Calculated properties

| Formula | Case | Theory | Remark | Isotropic ²⁹Si hyperfine parameter A<sub>iso</sub> [MHz] | Axial spin-dipolar term b of the ²⁹Si A-tensor (A∥ = a<sub>iso</sub> + 2b) [MHz] |
|---|---|---|---|---|---|
| diamond cubic Si | cobalt substitutional, charge -1, spin 1, about Cs symmetry, nucleus: Si with 4 Si at 2.35 to 2.36 Å, 5.93 Å from the atom with the most spin, mean of 4 alike | HSE06 | the isotropic part lacks core polarization | -6.32 | -0.70 |